{"formula": "KSrCaYTe4", "sg": "Imma", "xc": "HSE", "calculated energy band gap [eV]": 2.15}
{"formula": "Li2ThPt3", "sg": "P6/mmm, No. 191", "xc": "r²SCAN", "formation enthalpy [eV atom⁻¹]": -0.85}
{"formula": "AcPtGa3(112) surface", "sg": "I4mm, No. 107", "xc": "RPBE", "E_ad of H using RPBE [eV]": -0.06, "DFT-RPBE OH adsorption energy [eV]": -0.72, "difference in adsorption energy (H minus OH) calculated with the RPBE functional [eV]": 0.66}
{"formula": "LTA-type zeolite SiO2", "measured": "SiO2 (amorphous, fused quartz fiber): density 2.2 g/cm³; SiO2 (phase not stated): cohesive energy 6.41 eV per atom", "xc": "r²SCAN", "ρ [g/cm³]": 1.42, "decomposition energy (negative if stable) [meV/atom]": 25, "cohesive energy E_c [eV atom⁻¹]": 6.45}
{"formula": "Ag7PtF4", "sg": "P3m1, No. 156", "case": "non-spin-polarized", "xc": "r²SCAN", "formation enthalpy [eV atom⁻¹]": -0.75}
{"formula": "Ac3FeAl2O9", "sg": "P-3m1, No. 164", "xc": "HSE", "magnetic moment [μ_B/atom]": 0.00}
{"formula": "CaLaCu4(11-24) surface", "sg": "P6/mmm, No. 191", "xc": "r²SCAN", "work function Φ [eV]": 3.05}
{"formula": "AgBi2SbO4(TeO3)2", "sg": "P-1, No. 2", "xc": "HSE", "magnetic moment [μ_B/atom]": 0.00}
{"formula": "W8Sb3As3Se16", "sg": "P3", "xc": "HSE", "calculated smallest direct band-gap energy E_g,dir [eV]": 1.65, "calculated band gap including spin-orbit coupling [eV]": 1.24}
{"formula": "Li2NiHfO4", "sg": "P4122", "case": "(001) surface", "xc": "r2SCAN+U", "surface energy σ [J/m2]": 1.09}
{"formula": "Hf2(O2)(PO4)2(201) surface", "sg": "Cmce, No. 64", "xc": "r²SCAN", "surface energy σ [J/m2]": 0.88}
{"formula": "Sc15VRu8OsPt7(11-1) surface", "sg": "Cm, No. 8", "xc": "r²SCAN", "surface energy σ [J/m2]": 2.04}